crystal & space group & system & method & calculated min. direct gap [eV] \\
\hline
SnCd$_2$SSe$_2$ & P3m1 & same cell size and shape as Cd$_2$ZnSSe$_2$ & GGA-PBEsol & 0.760 \\
ordered Hg$_{0.2}$Cd$_{0.8}$S$_{0.4}$Te$_{0.6}$ & R3m & - & HSE06 & 0.457 \\